{"formula": "ZrS2I2", "sg": "C2/m", "case": "neutral I-on-S antisite (site 1 of 2), 30-atom cell", "xc": "r²SCAN+D3(BJ)", "maximum atomic displacement in the host lattice [Å]": 0.345}
{"formula": "LaCoN₃", "sg": "C2/m", "case": "neutral F interstitial, periodic cell with 30 atoms", "xc": "r²SCAN", "maximum atomic displacement in the host lattice [Å]": 0.215}
{"formula": "Zn₆SSe₂Te₃", "sg": "Cm", "case": "neutral Zn self-interstitial, periodic cell with 24 atoms", "xc": "HSE06", "maximum atomic displacement in the host lattice [Å]": 0.335}
{"formula": "BiSF", "sg": "Pnma", "case": "neutral H interstitial, periodic cell with 24 atoms", "xc": "r²SCAN+D3(BJ)", "maximum atomic displacement in the host lattice [Å]": 0.353}
{"formula": "Hf₆FeGe₂", "sg": "P31m", "case": "neutral Hf vacancy defect (14-fold site), periodic cell with 27 atoms", "xc": "r²SCAN", "maximum atomic displacement in the host lattice [Å]": 0.360}
{"formula": "CrZrCN", "sg": "R3m", "case": "neutral H interstitial, 28-atom cell", "xc": "r²SCAN", "remark": "not the ground state", "maximum atomic displacement in the host lattice [Å]": 0.143}
{"formula": "MgTe", "sg": "Imm2", "case": "neutral He interstitial, +0.5% biaxial strain in the (110) plane, 32-atom supercell", "xc": "PBEsol", "maximum atomic displacement in the host lattice [Å]": 0.034}
{"formula": "CaPt₃Cu₂", "sg": "P6/mmm", "case": "neutral Ca self-interstitial, periodic cell with 36 atoms", "xc": "r²SCAN", "maximum atomic displacement in the host lattice [Å]": 0.970}
{"formula": "CdGa4Bi4S", "sg": "Cm", "case": "neutral Li interstitial, 30-atom cell", "xc": "PBEsol", "maximum atomic displacement in the host lattice [Å]": 0.092}
{"formula": "Co₃NiO₈", "sg": "R-3m", "case": "neutral antisite Ni on the Co sublattice, periodic cell with 24 atoms", "xc": "r²SCAN+rVV10", "remark": "doubtful: the cells may differ in a second way, such as a distortion that only some of them made, so their differences needn't come from the stated change", "maximum atomic displacement in the host lattice [Å]": 0.031}
{"formula": "Ca2VMnO7", "sg": "Cm", "case": "neutral Ca interstitial, 33-atom cell", "xc": "HSE06", "maximum atomic displacement in the host lattice [Å]": 0.973}
{"formula": "Sr₂CaPt₈Pd", "sg": "C2/m", "case": "neutral Sr self-interstitial, periodic cell with 36 atoms", "xc": "r²SCAN", "maximum atomic displacement in the host lattice [Å]": 1.339}
{"formula": "MgPd₁₄In", "sg": "P4/mmm", "case": "neutral H interstitial, periodic cell with 32 atoms", "xc": "r²SCAN", "maximum atomic displacement in the host lattice [Å]": 0.023}
{"formula": "NbMo₃S₇Se", "sg": "Pm", "case": "neutral Mo self-interstitial, periodic cell with 24 atoms", "xc": "r²SCAN+D3(BJ)", "remark": "doubtful: the cells may differ in a second way, such as a distortion that only some of them made, so their differences needn't come from the stated change", "maximum atomic displacement in the host lattice [Å]": 0.995}
{"formula": "Hf3TiVN5", "sg": "R3m", "case": "neutral Ti-on-Hf antisite (site 3 of 3), 40-atom cell", "xc": "r²SCAN", "remark": "doubtful: the cells may differ in a second way, such as a distortion that only some of them made, so their differences needn't come from the stated change", "maximum atomic displacement in the host lattice [Å]": 0.196}
{"formula": "Sr₃Mg₂In₉", "sg": "C2/m", "case": "neutral B interstitial, periodic cell with 28 atoms", "xc": "r²SCAN", "maximum atomic displacement in the host lattice [Å]": 0.698}
{"formula": "Ca₄Cu₃Zn", "sg": "Pmm2", "case": "neutral Cu self-interstitial, periodic cell with 32 atoms", "xc": "r²SCAN", "maximum atomic displacement in the host lattice [Å]": 0.418}
{"formula": "Ga₆Al₂N₅P₃", "sg": "Cm", "case": "neutral Cu interstitial, periodic cell with 32 atoms", "xc": "r²SCAN", "maximum atomic displacement in the host lattice [Å]": 0.182}
{"formula": "Pt₅PbSi", "sg": "P4/mmm", "case": "neutral Pt vacancy defect (11-fold site), periodic cell with 28 atoms", "xc": "r²SCAN", "maximum atomic displacement in the host lattice [Å]": 0.183}
{"formula": "Pd₇ZnAs₂Te₂", "sg": "I4/mmm", "case": "neutral Pd vacancy defect (10-fold site), periodic cell with 24 atoms", "xc": "r²SCAN", "maximum atomic displacement in the host lattice [Å]": 0.149}
{"formula": "Zr₇C₂N₅", "sg": "P-1", "case": "neutral H interstitial, periodic cell with 28 atoms", "xc": "r²SCAN", "maximum atomic displacement in the host lattice [Å]": 0.111}
{"formula": "Ba₂Fe₂OSe₂F₂", "sg": "I4/mmm", "case": "neutral Fe self-interstitial, periodic cell with 36 atoms", "xc": "r²SCAN", "maximum atomic displacement in the host lattice [Å]": 0.517}
{"formula": "FrZnAs", "sg": "P63/mmc", "case": "neutral Li interstitial, 24-atom cell", "xc": "r²SCAN", "maximum atomic displacement in the host lattice [Å]": 0.804}
{"formula": "CdGa₂O₄", "sg": "P-42m", "case": "neutral H interstitial, periodic cell with 28 atoms", "xc": "r²SCAN", "maximum atomic displacement in the host lattice [Å]": 0.191}
{"formula": "PdIn2", "sg": "I4/mcm", "case": "neutral Pd interstitial, 24-atom cell", "xc": "r²SCAN", "maximum atomic displacement in the host lattice [Å]": 0.729}
{"formula": "TiNi₄Au", "sg": "F-43m", "case": "neutral Ni vacancy defect, periodic cell with 24 atoms", "xc": "r²SCAN", "maximum atomic displacement in the host lattice [Å]": 0.070}
{"formula": "Mg3Cd3S2Se4", "sg": "P3m1", "case": "neutral Se interstitial, 36-atom cell", "xc": "HSE06", "maximum atomic displacement in the host lattice [Å]": 1.309}
{"formula": "Bi2Sb2Se3Te3", "sg": "C2/m", "case": "neutral Se interstitial, 30-atom cell", "xc": "r²SCAN+D3(BJ)", "maximum atomic displacement in the host lattice [Å]": 0.874}
{"formula": "Ba₂LaPd₄Sn₃", "sg": "P-4m2", "case": "neutral Sn self-interstitial, periodic cell with 30 atoms", "xc": "r²SCAN", "maximum atomic displacement in the host lattice [Å]": 0.967}
{"formula": "Ti₃Co₅", "sg": "Pbam", "case": "neutral H interstitial, periodic cell with 32 atoms", "xc": "r²SCAN", "remark": "doubtful", "maximum atomic displacement in the host lattice [Å]": 0.138}
{"formula": "Cs₂ThBr₅I", "sg": "I4mm", "case": "neutral H interstitial, periodic cell with 36 atoms", "xc": "HSE06", "maximum atomic displacement in the host lattice [Å]": 0.234}
{"formula": "Ta₂NbMoB₄", "sg": "Amm2", "case": "neutral B vacancy defect (site 2 of 3), periodic cell with 24 atoms", "xc": "r²SCAN", "maximum atomic displacement in the host lattice [Å]": 0.065}